## amorphous InGaZnO4 with 6.9×10¹⁴ OH/cm², reaction O-Ti(NMe2)3* + H2O → O-Ti(NMe2)2(OH)* + HNMe2 (co-reactant's ligand exchange; following O-H* + Ti(NMe2)4 → O-Ti(NMe2)3* + HNMe2; the grafted Ti is bonded to two O of the surface), 1.16 nm² cell
rev-vdW-DF2//r²SCAN+rVV10 results
remark: r2SCAN+rVV10 missed its lab check on barriers; a higher saddle may lie on the way; one patch of a glass that a learned potential made; the path ends above the lowest product, and the step's own rise may be far lower
energetic span of the reaction path, desorption included (largest rise from any state to a later one): 0.87 eV

## amorphous GaZnO_x (Ga/Zn = 1/1), O atom (bonded to 1 Ga and 2 Zn; 3.15 Å from the defect) at an O vacancy (charge 0; the missing O was bonded to 2 Ga and 1 Zn; nearest metals Zn at 1.4 Å, Ga at 1.7 Å, Ga at 3.0 Å, Ga at 3.1 Å and Ga at 3.4 Å)
HSE06 on r²SCAN geometries results
remark: such values missed their lab check; a learned potential made the glass; the sign means little, as η is near 1
C_Q(¹⁷O): -4.07 MHz

## dehydrated amorphous SiO2 with strained, exposed Si sites and 1.4 free OH/nm², N atom (in C2H8NSi; bonded to 2 C and Si) of reacted SiH3(NMe2) (split into C2H8NSi (on O) and H (on Si)), coverage 0.69 per nm²
HSE06 ΔSCF on r²SCAN+rVV10 geometries results
remark: not checked against measurements; one small patch, and a learned potential made the glass; the surface is metastable, as it has a lower form; other products may be lower
core-level N 1s binding-energy shift (relative to N bonded to 2 C and Si in gaseous SiH3(NMe2)): -0.02 eV

## IrAl (Pm-3m, #221), Ti substituting for Ir at the (110) antiphase boundary, with a shift of 1/2[1-11], after sliding sideways from the ideal structure
DFT (r2SCAN) results
remark: not checked against measurements; the reference site may not be converged; the guest's magnetic state differs between sites
segregation energy at the site closest to the fault plane (negative = bound): -0.749 eV

## Ta occupying Si sites at the (211) twin boundary of C11b WSi2, one solute atom per 0.85 nm²
DFT (PBEsol) results
remark: not checked against measurements
solute-induced change in the work of separation per solute atom in the Rice-Wang model, solute staying where cleavage leaves it (negative = embrittling): 1.20 eV

## ZrSiO4 (I41/amd), vacancy of Zr, charge -1, spin 1/2, about C1 symmetry, nucleus: Zr with 8 O at 2.11 to 2.29 Å, 4.22 Å from the atom with the most spin
hybrid DFT (HSE06) results
remark: this charge is never the stable one; the state is in doubt; the isotropic part lacks core polarization
axial hyperfine parameter b of ⁹¹Zr (defined by A∥ = a + 2b): -0.13 MHz

## the reaction Co(iPr-amd)2(g) + CH3OH(g) → Co(s) + 2 HiPr-amd(g) + HCHO(g), HiPr-amd: N,N'-diisopropylacetamidine, iPr-amd: N,N'-diisopropylacetamidinate
rev-vdW-DF2 results
remark: this method missed its lab check, putting depositions too far uphill
reaction energy (electronic): -0.71 eV
thermodynamic driving force as ΔG of reaction at 200 °C, each gas at 1 bar: -1.71 eV
thermodynamic driving force as ΔG of reaction at 300 °C, each gas at 1 bar: -1.90 eV
thermodynamic driving force as ΔG of reaction at 400 °C, each gas at 1 bar: -2.09 eV

## a-Ta2O5 functionalized with OH at 4.7 groups/nm², surface Ta atom (bonded to 5 O, and to O of the adsorbate; 1.9 Å below the adsorbate-free surface's top heavy atom) beside intact adsorbed EtOH, coverage 0.79 per nm²
r²SCAN ΔSCF on r²SCAN+rVV10 geometries results
remark: its lab check passed, but had no case like this; one small patch, and a learned potential made the glass; the surface is metastable, as it has a lower form; less sure for a transition metal in a compound
E_B(Ta 4f7/2) − E_B(substrate Ta 4f7/2): 0.36 eV
Ta 4f7/2 XPS shift due to initial-state effects, measured from the substrate's own peak: 0.20 eV
final-state contribution to the Ta 4f7/2 core-level shift relative to the substrate peak: 0.16 eV

## amorphous In-Ga oxide (In:Ga = 1:5), O atom (bonded to 1 In and 3 Ga; to 1 In and 2 Ga without the defect; 2.65 Å from the defect) at an O vacancy holding one H (charge -1; as H on metal; the missing O was bonded to 4 Ga; nearest metals Ga at 1.4 Å, Ga at 1.8 Å, Ga at 2.3 Å, Ga at 2.5 Å and Ga at 3.3 Å)
DFT (r2SCAN) results
remark: not checked against measurements; a learned potential made the glass; it may ionize in a larger cell; metals trap two of the electrons, and in HSE06 such forms are almost never as stable as charge +1; without the cell's charged background, about 0.2 eV higher per unit of positive charge; with the core hole its sign may differ
O 1s binding energy shift in the initial-state approximation, relative to the O mean in the pristine film: -0.45 eV
O 1s binding energy shift in the initial-state approximation, relative to the same atom without the defect: 0.01 eV

## β-Si3N4(0001) with 6.0 NH2 and 6.0 NH per nm², after adding 5.3 HCl per nm², one impact of a neutral 25 eV Ar atom, incident along the normal, on a line that passes 1.56 Å from Cl 2.5 Å above the top and 0.60 Å from H 0.7 Å above the top, slab at 0 K, at the moment of the greatest force on the projectile
r²SCAN+rVV10 on r²SCAN geometries results
remark: not checked against measurements; one trajectory, not a mean
relative potential energy (reference: substrate at rest, projectile far from the surface): 11.67 eV

## gas-phase dissociation ZrH(iPr)3⁺ (rearranged) → Zr(iPr)3 + H⁺
ωB97M-V//ωB97X-D3(BJ) results
remark: not checked against measurements
reaction energy for dissociation at 0 K: 9.85 eV

## Mg on Mo's site in amorphous Mo2C, mean over sites
DFT (r2SCAN) results
remark: not checked against measurements; a learned potential made the glass
substitutional formation energy referenced to bulk Mg and bulk Mo: 0.66 eV

## a-InGaZnO (In:Ga:Zn = 2:1:1), O atom (bonded to 2 In and 2 Zn; 2.81 Å from the defect) at interstitial H (charge +1; as a hydroxyl; nearest metals Zn at 2.5 Å, In at 2.6 Å, Zn at 2.7 Å, Ga at 2.9 Å and Zn at 2.9 Å)
DFT (r2SCAN) results
remark: not checked against measurements; a learned potential made the glass; includes a lasting rearrangement of the glass; without the cell's charged background, about 0.2 eV higher per unit of positive charge; with the core hole its sign may differ
O 1s binding energy shift in the initial-state approximation, relative to the O mean in the pristine film: 0.04 eV
O 1s binding energy shift in the initial-state approximation, relative to the same atom without the defect: 0.10 eV

## gaseous AsPhCl2, name: dichloro(phenyl)arsine
binary-encounter-Bethe (BEB) theory on G0W0 levels//ωB97X-D3(BJ) results
remark: not checked against measurements
electron kinetic energy at the ionisation cross-section peak (E_peak): 68 eV

## monoclinic ZrO2 (P21/c), Cl on O's site next to F on O's site, charge -1, spin 1/2, on the O site with 3 Zr at a mean 2.09 Å and the O site with 3 Zr at a mean 2.09 Å, about C1 symmetry, nucleus: Zr with 7 O at 2.06 to 2.26 Å, 3.19 Å from the atom with the most spin
DD-PBE0 on HSE06 geometries results
remark: not checked against measurements; this charge is never the stable one
⁹¹Zr quadrupole coupling constant C_Q: -11.7 MHz

## amorphous GaZnO_x (Ga/Zn = 2/1), O atom (bonded to 2 Ga and 1 Zn at 1.84 to 1.96 Å) (the lower in coupling of 2 such), defect-free, quenched sample 8
r²SCAN with semicore states results
remark: such values missed their lab check; a learned potential made the glass
C_Q(¹⁷O): 2.57 MHz